First-principles data

Calculations on Cu4PtO5 in C2/m with r2SCAN+U+rVV10 yield a density of 7.66 g/cm³, an energy above competing phases of 104 meV/atom and a states at Fermi level of 0.22 per eV per atom. With G0W0 from HSE06 with spin-orbit coupling, we obtain for SnGe in Pnnm (start: HSE06) a margin of the class by G0W0 of 0.02 eV, an inversion energy by G0W0 (negative if inverted) of -0.02 eV and a lasting inversion energy by G0W0 of -0.02 eV. Calculations on SrBe₃O₄ in P6̄2c with DFT-r2SCAN yield a density of 3.65 g/cm³, an energy above competing phases of -10 meV/atom and a cohesive energy of 6.06 eV/atom. Calculations on zinc-blende MnN in F-43m with DFT-PBEsol yield a density of 6.17 g/cm³ and a states at Fermi level of 0.31 per eV per atom.